Simulation summary

Ti3MoRh2(10-10) (P-3m1, No. 164), d_slab = 11.3 Å by DFT-r2SCAN -> average distance from each atom to its closest neighbor 2.537 angstrom, film thickness measured between the outermost atomic centers 10.01 angstrom, smallest interatomic separation 2.306 angstrom